According to CCSD(T)//ωB97X-D3(BJ), Rh⁻ production from gas-phase RhBr by electron attachment with Br atom loss (remark: not checked against measurements; includes a large, rough spin-orbit shift; an atom's spin-orbit lowering may be too small) has a thermodynamic threshold (T = 0 K) of 1.89 eV. According to B2GP-PLYP-D3(BJ)//ωB97X-D3(BJ), the gas-phase EI fragmentation HfH₂ + e⁻ → [HfH]⁺ + H + 2e⁻ (remark: not checked against measurements) has a thermodynamic threshold (T = 0 K) of 9.56 eV. According to ωB97M-V//ωB97X-D3(BJ), the electron-induced loss of a singly charged fluorine cation from gas-phase TiFCl leaving neutral TiCl and 2 free electrons (remark: not checked against measurements) has a thermodynamic threshold (T = 0 K) of 23.81 eV. At the ωB97M-V//ωB97X-D3(BJ) level, the gas-phase dissociative electron attachment e⁻ + Cu(acac)(PH3) → Cu(acac)⁻ + PH3 (acac: acetylacetonato) (remark: not checked against measurements) shows a thermodynamic threshold (T = 0 K) of 1.00 eV. At the ωB97M-V//ωB97X-D3(BJ) level, the gas-phase dissociative electron attachment e⁻ + Hf(NMe2)3(OiPr) → Hf(NMe2)2(OiPr) + NMe2⁻ (remark: not checked against measurements) shows a thermodynamic threshold (T = 0 K) of 3.64 eV. According to ωB97M-V//ωB97X-D3(BJ), Si⁻ production from gas-phase SiF by electron attachment with F atom loss (remark: not checked against measurements) has a thermodynamic threshold (T = 0 K) of 4.85 eV. At the r2SCAN-D4//ωB97X-D3(BJ) level, the gas-phase dissociative electron attachment e⁻ + Ir(OAc)2 → Ir(OAc)⁻ (rearranged) + OAc (remark: not checked against measurements; a ground state's spin is unsure) shows a thermodynamic threshold (T = 0 K) of 3.04 eV. At the ωB97M-V//ωB97X-D3(BJ) level, the gas-phase dissociative ionization e⁻ + GeMe3(NHtBu) → GeMe2(NHtBu)⁺ + CH3 + 2 e⁻ (remark: not checked against measurements) shows a thermodynamic threshold (T = 0 K) of 8.97 eV. According to B2GP-PLYP-D3(BJ)//ωB97X-D3(BJ), the gas-phase dissociative ionization e⁻ + SiHMeCl2 → SiHMeCl⁺ + Cl + 2 e⁻ (remark: not checked against measurements) has a thermodynamic threshold (T = 0 K) of 11.96 eV. At the r2SCAN-D4//ωB97X-D3(BJ) level, the reaction FeF₂(CO)(g) + e⁻ → FeF₂⁻(g) + CO⁺(g) + e⁻ (remark: not checked against measurements) shows a thermodynamic threshold (T = 0 K) of 12.92 eV. At the PBE0-D3(BJ)//ωB97X-D3(BJ) level, the gas-phase dissociative electron attachment e⁻ + As(iPr)Cl2 → AsCl2 + iPr⁻ (remark: not checked against measurements) shows a thermodynamic threshold (T = 0 K) of 2.82 eV. According to B2GP-PLYP-D3(BJ)//ωB97X-D3(BJ), the gas-phase dissociative ionization e⁻ + Mo(EtCp)(CO)(NO) → Mo(EtCp)(CO) + NO⁺ + 2 e⁻ (remark: not checked against measurements; spin-contaminated) has a thermodynamic threshold (T = 0 K) of 13.26 eV. According to r2SCAN-D4//ωB97X-D3(BJ), the gas-phase dissociative electron attachment e⁻ + InMe3(OMe2) → InMe3⁻ + Me2O (remark: not checked against measurements) has a thermodynamic threshold (T = 0 K) of 0.19 eV. At the PBE0-D3(BJ)//ωB97X-D3(BJ) level, the gas-phase dissociative electron attachment e⁻ + Ti(NH2)(NMe2)2 → Ti(NMe2)2 + NH2⁻ (remark: not checked against measurements) shows a thermodynamic threshold (T = 0 K) of 3.44 eV. At the PBE0-D3(BJ)//ωB97X-D3(BJ) level, the gas-phase dissociative electron attachment e⁻ + Ta(NtBu)(NMe2)2 → Ta(NtBu)(NMe2) + NMe2⁻ (remark: not checked against measurements) shows a thermodynamic threshold (T = 0 K) of 3.54 eV. According to B2GP-PLYP-D3(BJ)//ωB97X-D3(BJ), the gas-phase dissociative ionization e⁻ + Co(C2Me2)(CO)(NO) → Co(CO)(NO) + MeC≡CMe⁺ + 2 e⁻ (C2Me2: 2-butyne) (remark: not checked against measurements) has a thermodynamic threshold (T = 0 K) of 10.95 eV.